formula  system  functional  remark  result
OH-terminated amorphous HfO₂ (6.7 OH nm⁻²)  ZrCl4 adsorbed on a full inhibitor layer of (dimethylamino)trimethylsilane (bound by SiMe3(NMe2) + H* → SiC3H9* + C2H7N; 2.5 per nm²), in-plane cell area 1.19 nm²  transition-state theory on r2SCAN+rVV10  not checked against measurements; one patch of a glass that a learned potential made; with estimated vibrations  Arrhenius E_des for intact molecular desorption at 250 °C 1.21 eV; base-10 logarithm of the Arrhenius A factor for non-dissociative desorption in s⁻¹ at 250 °C 19.0; log10 of the molecular desorption rate constant in s⁻¹ at 150 °C 4.6; log10 of the molecular desorption rate constant in s⁻¹ at 250 °C 7.3; log10 of the molecular desorption rate constant in s⁻¹ at 350 °C 9.2
bare (0001) face of ruthenium  reaction Ru(tmm)(CO)3 → C7H5O3Ru* + H* (by C-H scission; Ru(tmm)(CO)3 = tricarbonyl(trimethylenemethane)ruthenium) at a full inhibitor layer of butyltrihydroxysilane (bound by Si(nBu)(OH)3 → SiC4H11O3* + ½ H2; 5.1 per nm²), in-plane cell area 1.57 nm²  optB88-vdW//r2SCAN+rVV10  not checked against measurements; from a constrained structure, not a true saddle; the inhibitors move aside, over an unknown barrier  ETS relative to the separated reactants 3.82 eV; activation energy Ea referenced to the adsorbed state 4.36 eV; shift of the transition-state energy by the inhibitor, inhibited less uninhibited surface, each at its best site 6.55 eV
bare W(110)  reaction HfI4 → HfI3* + I* at a full inhibitor layer of aniline (bound by aniline → C6H6N* + ½ H2; 2.7 per nm²), less one molecule per cell,, 1.48 nm² cell  r2SCAN+rVV10  -  dTS(Hf–I), reacting atoms 4.65 Å; dTS(Hf–W), reacting atoms 2.79 Å; dTS(I–W), reacting atoms 2.73 Å
bare TiN(100) surface  reaction [C4H9S]* + GaMe3 → Me* + [C4H9S]GaMe2 (GaMe3 = trimethylgallium) at a full inhibitor layer of butanethiol (bound by BuSH → C4H9S* + ½ H2; 5.6 per nm²), less one molecule per cell,, in-plane cell area 1.78 nm²  rev-vdW-DF2//r2SCAN+rVV10  not checked against measurements; from a constrained structure, not a true saddle; the products lie above the transition state; the reference layer relaxed to a lower form; the top may be a constrained point on the way into the layer  ETS relative to the separated reactants 0.75 eV
bare (111) face of copper  reaction Hf(NMe2)4 → C8H23HfN4* + H* (by C-H scission; Hf(NMe2)4 = tetrakis(dimethylamido)hafnium) at a full inhibitor layer of butyltrihydroxysilane (bound by Si(nBu)(OH)3 → SiC4H11O3* + ½ H2; 5.4 per nm²), 10 Pa gas pressure, 1.48 nm² cell  transition-state theory on rev-vdW-DF2//r2SCAN+rVV10  not checked against measurements; a surface atom is drawn up, over an unknown barrier; from a constrained structure, not a true saddle; the reference layer relaxed to a lower form; with estimated vibrations  Arrhenius activation energy Ea with the adsorbed state as initial state, T = 250 °C 3.15 eV; log k (base 10, k in s⁻¹) for the surface reaction from the adsorbed state at 250 °C -20.4; log10 of the probability of reaction per gas-surface collision at 250 °C -36.2
OH-terminated amorphous SiO₂ (4.1 OH nm⁻²)  reaction O-H* + HfCl4 → O-HfCl3* + HCl at a full inhibitor layer of benzoic acid (bound by PhCOOH + OH* → C7H5O2* + H2O; 3.4 per nm²), in-plane cell area 1.45 nm²  rev-vdW-DF2//r2SCAN+rVV10  not checked against measurements; one patch of a glass that a learned potential made; the slab has a lower form  ETS relative to the separated reactants 1.12 eV; activation energy Ea referenced to the adsorbed state 1.89 eV; shift of the transition-state energy by the inhibitor, inhibited less uninhibited surface, each at its best site 1.58 eV; reaction energy before product desorption, relative to the separated reactants 1.08 eV; reaction energy to the fully separated products, referenced to the separated reactants 0.60 eV